Computed values

At the r²SCAN level, In2NbRh3 in P4/mmm shows a plasma frequency ωp of 4.75 eV, a Fermi velocity vF (rms) of 5.28 ×10⁵ m/s, a bulk resistivity × electron mean free path of 12.9 ×10⁻¹⁶ Ω m², an ωp,min of 4.48 eV, an ωp,max of 5.23 eV and a ρλ along the most favorable axis of 12.9 ×10⁻¹⁶ Ω m².

According to r²SCAN+U, Ca2O3V in Immm has a bulk modulus divided by modulus of rigidity of 1.50, a longitudinal sound velocity of 7.94 km s⁻¹, a transverse sound velocity of 4.72 km s⁻¹, a mean sound velocity vm of 5.22 km s⁻¹, a T_Debye of 673 K and a κL,min of 1.8 W/mK.

According to r²SCAN+rVV10, BiF8Ta in P21/m has a Ta quadrupolar coupling magnitude of 249 MHz and a highest zero-field quadrupole resonance frequency of the Ta nuclei of 49.8 MHz.

According to r²SCAN, O5SiSnSr in C2/c has a r²SCAN bandgap excluding SOC of 4.00 eV.

According to r²SCAN, Ga2Ir2RhSnY3 in Amm2 has a worst-axis ρ0λ of 31.5 ×10⁻¹⁶ Ω m².

According to r²SCAN+rVV10, La8P3OSe4 in R-3m has a La 5d partial density of states at the Fermi level per eV per La atom of 0.57, a La 4f partial density of states at the Fermi level per eV per La atom of 0.10, a P 3p partial density of states at the Fermi level per eV per P atom of 0.059, an O 2p partial density of states at the Fermi level per eV per O atom of 0.033 and a Se 4p partial density of states at the Fermi level per eV per Se atom of 0.060.

At the r²SCAN level, ScRhB4 in Cmmm shows a L* (CIELAB colour) of 73, an a* (CIELAB colour) of -1, a colour coordinate b* of -4 and a CIELAB chroma C* of 4.

At the r²SCAN+rVV10 level, Cu2F8Ti in C2/m shows an effective electron mass at 4° to the a direction of 24 m0.